With optB88-vdW//rev-vdW-DF2, we obtain for the reaction HCOOH* → CHOH* + O* on Mo(110) precovered with 10.7 CO per nm² (1.12 nm² cell) (remark: the same calculation in rev-vdW-DF2 missed its lab check on clean surfaces' barriers; any barrier to entering the layer is left out) an ETS − E(gas-phase reactant) of 0.15 eV.
With rev-vdW-DF2, we obtain for the reaction RhCl(PF3)2* → RhCl(PF3)* + PF3* on Rh(211) precovered with 5.6 Cl per nm² (1.78 nm² cell) (remark: this method missed its lab check on clean surfaces' barriers) an ETS − E(gas-phase reactant) of -2.88 eV.
Calculations on the reaction Ir(MeCp)(chd)* → Ir(cyclo[CH2CHCHCHCHCH])(MeCp)* + H* on Ir(211) precovered with 7.7 NH per nm² (1.82 nm² cell, chd: 1,3-cyclohexadiene) with r²SCAN+rVV10//rev-vdW-DF2 (remark: the same calculation in rev-vdW-DF2 missed its lab check on clean surfaces' barriers; the barrier may be far too high, as the path may not begin at the reactant's lowest pose; the barrier may be too low, as DFT didn't follow the whole path; DFT didn't follow the whole path) yield an ETS − E(gas-phase reactant) of -0.55 eV.
With rev-vdW-DF2, we obtain for the surface reaction N₂H₄(ads) → 2 NH₂(ads) on Ru(0001) with PF₃ preadsorbed at a coverage of 2.9 nm⁻² (cell cross-section 1.02 nm^2) (remark: this method missed its lab check on clean surfaces' barriers; any barrier to entering the layer is left out) an ETS − E(gas-phase reactant) of -1.58 eV.